formula  symmetry  system  method  remark  result
wurtzite AlN with B on 4.17% of the cation sites  -  stress-free, one quasi-random Al46B2N48 cell, uniform polarization reversal through the layered hexagonal structure  HSE06 on r²SCAN+rVV10 geometries  -  calculated band gap (at the transition state) 4.44 eV
Sc-doped wurtzite AlN with Sc on 8.33% of cation sites  -  (0001) film, equibiaxial strain -2%, one SQS realization, cell contents Al₄₄Sc₄N₄₈  DFT-PBEsol  the same calculation in r2SCAN+rVV10 missed its lab check  thickness-extensional coupling factor squared, k_t² 5.5 %
Mo(110) (clean surface)  -  MoO2Cl2 adsorbed on a full inhibitor layer of butyl(dimethylamino)dimethylsilane (bound by SiMe2(nBu)(NMe2) → SiC8H20N* + ½ H2; 2.0 per nm²), surface cell area 1.54 nm², p = 10 Pa  transition-state theory on optB88-vdW//r²SCAN+rVV10  not checked against measurements; the adsorbed precursor is ionized, so this holds only at about one per cell; with estimated vibrations  base-10 logarithm of the equilibrium fractional coverage of the intact adsorbate at 400 °C, without reactions -4.3
dissociative electron attachment to gas-phase MoFCl₅ yielding MoFCl₄⁻ + Cl  -  -  ωB97M-V//ωB97X-D3(BJ)  not checked against measurements; far from the other functionals  0 K thermochemical limit for the reaction -3.25 eV
polar orthorhombic (Pca21) Hf0.5Zr0.5O2 with Ti on 6.25% of the cation sites  -  (001) film at -3% biaxial strain, one quasi-random Hf15Zr15Ti2O64 cell, single domain, axis 1 the long one and 3 along the polarization as counted from fluorite  r²SCAN+rVV10  -  unrelaxed-ion elastic constant C33 457 GPa
interstitial H near the interface of HfO2 on In-terminated InP(001)  -  1.5 Å into the InP from interface 2, the lower cation-terminated (001) face of InP against HfO2, bonded to 1 P at charge +1, bonded to 1 P at charge -1  hybrid DFT (HSE06)  one site in one model; one charge is only metastable; a charge may be bound only by the small cell; this method missed its lab check; includes rebonding  vertical charge transition level above the InP VBM (charge -1 → 0) 0.63 eV; E(q = 0, geometry of q = -1) − E(q = 0, relaxed geometry) 0.94 eV; mass-weighted displacement ΔQ between charge states 0 and -1 10.0 amu^½ Å
gas-phase SiHFI fragmenting into SiHI and atomic fluorine  -  -  CCSD(T)//ωB97X-D3(BJ)  not checked against measurements  bond dissociation energy at 0 K 5.02 eV
amorphous Ta₂O₅ with 4.7 OH/nm²  -  Hf(NO3)4 adsorbed, surface cell area 1.27 nm², p = 10 Pa  transition-state theory on rev-vdW-DF2//r²SCAN+rVV10  not checked against measurements; one patch of a glass that a learned potential made; the slab has a lower form  base-10 logarithm of the equilibrium fractional coverage of the intact adsorbate at 250 °C, without reactions 0.0
amorphous-phase Zr₂Al₂O₇  -  reaction Al-O + NH3 → Al-NH2 + H-O of one molecule with one Al-O bond, one site chosen for a low-lying TS, bond length 1.85 Å, attacked Al neighbors: 5 O, leaving O neighbors: 1 Al + 3 Zr, angles to the bond: 91°, 101°, 110°  PBE0-D3(BJ) on r²SCAN+rVV10 geometries  the same calculation in r2SCAN+rVV10 missed its lab check on reaction energies; a learned potential made the glass; other bonds change too; the search is unsure in glasses with a metal; the attacked bond doesn't fully break  reaction energy ΔE referenced to the isolated molecule and the bare glass, negative if favorable 0.63 eV
H-covered Si₀.₇₅Ge₀.₂₅(001) 2×1 surface, epitaxially strained by −1.0% to match Si  -  reaction H* + H* → H2(g) (recombinative desorption) at neighbouring atoms of two dimers in one row (Ge-H and Ge-H), slab model with a 2.36 nm² lateral cell  HSE06-D3(BJ)//r²SCAN+rVV10  r2SCAN+rVV10 missed its lab check on barriers; one random arrangement of the alloy  activation energy barrier (Ea) 1.73 eV; reverse reaction barrier relative to the adsorbed product state 0.02 eV; energetic span of the reaction path, desorption included (largest rise from any state to a later one) 1.79 eV
VAl₃  I4/mmm  vanadium vacancy, tetragonal D0_22-ordered, space group I4/mmm (No. 139)  DFT (r2SCAN)  this method missed its lab check on diffusion in compounds; uses lower magnetic states in which it wasn't relaxed  E_f,eff (300 °C, stoichiometric composition) 1.36 eV
BN  F-43m  C atom occupying a B lattice site, charge 0, spin 1/2, about C3v symmetry, nucleus: N with 1 C at 1.46 Å and 3 B at 1.56 to 1.60 Å, 1.46 Å from the atom with the most spin, mean of 3 alike  hybrid DFT (HSE06)  this charge is never the stable one  a_iso(¹⁴N) -4.86 MHz; axial part b of the ¹⁴N hyperfine interaction (A∥ = a_iso + 2b) 0.92 MHz; ¹⁴N quadrupole coupling constant e²qQ/h 2.33 MHz; asymmetry parameter of the electric-field-gradient (EFG) tensor 0.08; ∫(ρ↑ − ρ↓) dV over the atom's Voronoi cell 0.004 electrons; net s-electron spin within the atom's projector augmented-wave sphere -0.002 electrons
reaction Ir(CH₃)(CO)₃* + H* → Ir(CO)₃* + CH₄* on the Al/Ir-terminated IrAl(110) surface  -  -  rev-vdW-DF2  -  Ir-C bond length in the transition state (breaking bond) 2.32 Å; r(C···H) of the newly forming bond in the transition structure 1.57 Å; magnitude of the TS imaginary frequency with the slab atoms held fixed 848 cm-1; net QTAIM charge on the adsorbate in the transition state -1.09 e; E_ZPE(TS) − E_ZPE(IS) -0.01 eV
defect complex of N_O and F near the interface of amorphous Al₂O₃ on amorphous InGaZnO₄  -  a-InGaZnO₄ side of interface 1, d = 0.2 Å  hybrid DFT (HSE06)  one site in one model; shallow levels aren't counted; includes a wider rearrangement of the stack; its depth differs with its charge  thermodynamically stable charge state for all Fermi levels in the gap of amorphous InGaZnO₄ 4 e
H₂S on the 2×1 reconstructed Si(100) surface terminated by one H per dimer atom  -  molecular adsorption, coverage 0.85 nm⁻²  rev-vdW-DF2//r²SCAN+rVV10  not checked against measurements  adsorbate binding energy Eb (more negative = stronger binding) -0.19 eV
amorphous Ga-Zn-O with Ga:Zn = 1:5  -  O atom (bonded to 4 Zn at 1.94 to 2.03 Å), defect-free, melt-quenched sample 1  DFT (r2SCAN)  such values missed their lab check; a learned potential made the glass  ¹⁷O quadrupole coupling constant (C_Q) -2.06 MHz; EFG tensor asymmetry 0.21